Simulation summary

Nb8Ir [I4/mmm], (100) surface, 19.4 Å film | DFT-HSE06 | theoretical band gap E<sub>g</sub>: 0.00 eV